DFT results

Crystal	Symmetry	Method	Result
half-Heusler BiPtLa	-	r²SCAN+rVV10	reflectance (450 nm) 28 %; reflectance (550 nm) 55 %; reflectance (633 nm) 59 %; reflectance (650 nm) 58 %
Au8Zn	I4/mmm	DFT-r2SCAN	absorption of a small sphere in water (400 to 700 nm) 31 μm²/μm³; absorption of a small sphere in water (700 to 1350 nm) 1.2 μm²/μm³